First-principles data

compound; symmetry; functional; smallest unscreened plasma frequency for any polarisation direction [eV]; maximum directional plasma frequency ωp,max [eV]; rms group velocity of electrons at the Fermi energy [10⁵ m/s]; resistivity–mean free path product [10⁻¹⁶ Ω m²]; (ρλ)_min (best transport axis) [10⁻¹⁶ Ω m²]; ρ × λ (worst-case axis) [10⁻¹⁶ Ω m²]
Mn2BiSb; P-6m2; r²SCAN; 4.21; 4.58; 6.58; 18.0; 17.7; 18.7